Simulation summary

crystal, system, theory, remark, result
gaseous HfCl3(OPh), name: trichloro(phenoxo)hafnium, G0W0@ωB97X-D3(BJ)//ωB97X-D3(BJ), not checked against measurements, "electron binding energy of occupied level 25, numbered downward from the highest with degenerate levels taken together 31.5 eV"
gaseous Rh(EtCp)(CO)2, name: dicarbonyl(ethylcyclopentadienyl)rhodium, G0W0@ωB97X-D3(BJ)//ωB97X-D3(BJ), not checked against measurements, "electron binding energy of occupied level 25, numbered downward from the highest with degenerate levels taken together 27.3 eV; electron binding energy of occupied level 26, numbered downward from the highest with degenerate levels taken together 34.3 eV"
gaseous Co(C2Me2)(CO)2(NO), name: (2-butyne)dicarbonyl(nitrosyl)cobalt, G0W0@ωB97X-D3(BJ)//ωB97X-D3(BJ), not checked against measurements; spin-contaminated, "electron binding energy of occupied level 25, numbered downward from the highest with degenerate levels taken together 16.7 eV; electron binding energy of occupied level 26, numbered downward from the highest with degenerate levels taken together 16.8 eV; electron binding energy of occupied level 27, numbered downward from the highest with degenerate levels taken together 18.9 eV; electron binding energy of occupied level 28, numbered downward from the highest with degenerate levels taken together 19.1 eV; electron binding energy of occupied level 29, numbered downward from the highest with degenerate levels taken together 20.2 eV; electron binding energy of occupied level 30, numbered downward from the highest with degenerate levels taken together 21.8 eV"
gaseous Nb(NtBu)(NEt2)2, name: (tert-butylimido)bis(diethylamido)niobium, G0W0@ωB97X-D3(BJ)//ωB97X-D3(BJ), not checked against measurements, "electron binding energy of occupied level 25, numbered downward from the highest with degenerate levels taken together 20.6 eV; electron binding energy of occupied level 26, numbered downward from the highest with degenerate levels taken together 21.9 eV; electron binding energy of occupied level 27, numbered downward from the highest with degenerate levels taken together 22.0 eV; electron binding energy of occupied level 28, numbered downward from the highest with degenerate levels taken together 22.7 eV; electron binding energy of occupied level 29, numbered downward from the highest with degenerate levels taken together 24.2 eV; electron binding energy of occupied level 30, numbered downward from the highest with degenerate levels taken together 25.9 eV"